Calculated properties

* trigonal Pb2CdSe3 (space group P-3m1, No. 164), neutral Pb-on-Cd antisite (PbCd), supercell of 24 atoms: r2SCAN+rVV10 computed max. energy gap near E_F 0.451 eV, computed occupied-unoccupied gap 0.451 eV
* KScSe2 (space group R3m), (11-20) surface, 5.9 Å film: mBEEF computed E_gap 1.72 eV
* monoclinic Pd5Al2 (space group C2/c, No. 15), Pt atom occupying a Pd lattice site (PtPd) (12-fold site), substituted fraction x = 1/20: MACE-MPA-0 (machine-learned potential) substitution energy E_sub -0.12 eV
* cubic NbWMn4 (space group F-43m, No. 216), Mo atom occupying a W lattice site (MoW), substituted fraction x = 1/4: GGA-PBEsol density of states within about 0.4 eV of the Fermi energy 1.401 states/eV per atom, spin polarisation of the electronic states near the Fermi level 0.10 %, largest atomic spin magnetic moment 0.079 Bohr magnetons
* W2MoCrC3N (space group P1): PET-OMat-S (machine-learned potential) formation energy from the elements -0.13 eV/atom
* monoclinic Sc5InN6 (space group P2/m, No. 10), Sn atom occupying a Sc lattice site (SnSc) (site 3 of 3), substituted fraction x = 1/10: DFT-LDA computed max. energy gap near E_F 0.816 eV, computed occupied-unoccupied gap 0.000 eV
* tetragonal Ni8Al (space group I4/mmm, No. 139): HSE density of states within about 0.2 eV of the Fermi energy 0.292 states/eV per atom, spin polarisation of the electronic states near the Fermi level -27.56 %, largest atomic spin magnetic moment 0.793 Bohr magnetons
* Au3Ag3In2 (space group P3m1): HLE17 computed E_gap 0.00 eV
* monoclinic Al4InGaN2As4 (space group Cm, No. 8): r²SCAN mean shortest distance from In to any other atom 2.248 Å, mean shortest distance from Al to any other atom 2.080 Å
* PdNi3Au3In3 (space group P3m1): optB88-vdW density of states within about 0.4 eV of the Fermi energy 0.545 states/eV per atom
* orthorhombic ordered WSe1.5Te0.5 (space group Pmm2, No. 25), Bi atom occupying a W lattice site (BiW) (site 1 of 4), substituted fraction x = 1/8: r²SCAN computed occupied-unoccupied gap 0.000 eV
* Sc2NiAl4Ge2 (space group I4/mmm), (001) surface, 9.3 Å film: r²SCAN mean nearest-neighbor separation 2.599 Å, vertical distance between the film's topmost and bottommost nuclei 6.650 Å, shortest interatomic contact 2.403 Å
* rhombohedral Hf7C3 (space group R-3m, No. 166): mTASK density of states within about 0.4 eV of the Fermi energy 0.448 states/eV per atom
* orthorhombic TiPdSi(110) (space group Pnma, No. 62), film thickness 9.7 Å: HSE (remark: doubtful: it includes the strain energy of another functional's geometry) surface formation energy 2.25 J m⁻²
* tetragonal Sc2GaAl3N6 (space group P4mm, No. 99), Y atom occupying a Sc lattice site (YSc) (site 1 of 2), substituted fraction x = 1/8: GGA-PBEsol computed max. energy gap near E_F 0.628 eV, computed occupied-unoccupied gap 0.628 eV
* monoclinic Sn2SbTeSe3 (space group C2, No. 5): r²SCAN atomic volume 30.0 Å3/atom
* monoclinic ScSeS (space group C2/m, No. 12): GGA-PBEsol density of states within about 0.2 eV of the Fermi energy 0.102 states/eV per atom, shear modulus (VRH average) 28.87 GPa, E_Hill 73.42 GPa, ν_H 0.271, longitudinal wave velocity of the polycrystalline aggregate 4.779 km/s, transverse wave speed c_T in a polycrystalline solid 2.677 km/s
* tetragonal Zn2SiO4(100) (space group I-42m, No. 121), film thickness 9.4 Å: HSE (remark: doubtful: it includes the strain energy of another functional's geometry) surface formation energy 0.91 J m⁻²
* monoclinic ScInAlN3(010) (space group C2/c, No. 15), film thickness 4.7 Å: TM computed E_gap 0.00 eV
* cubic ScZrCoZn (space group F-43m, No. 216): PBEsol+DMFT maximum PM-phase persistent d-shell moment 0.395 Bohr magnetons, largest unscreened (instantaneous) d-shell local moment 1.514 Bohr magnetons
* monoclinic Y6GaAs2Se3 (space group C2/m, No. 12): r²SCAN a-axis length 18.01 Å, unit-cell edge length b 4.069 Å, cell parameter along the c axis 8.309 Å
* YPtSn (space group P-62m): r²SCAN atomic volume 21.6 Å3/atom
* monoclinic MgZnMo2O8 (space group P2, No. 3), vanadium atom occupying a Mo lattice site (site 1 of 2), substituted fraction x = 1/4: GGA-PBEsol net spin magnetic moment per cell 0.998 Bohr magnetons, largest atomic spin magnetic moment 0.159 Bohr magnetons
* tetragonal HfPtPd2(100) (space group I4/mmm, No. 139), film thickness 9.9 Å: GGA-PBEsol density of states within about 0.2 eV of the Fermi energy 0.388 states/eV per atom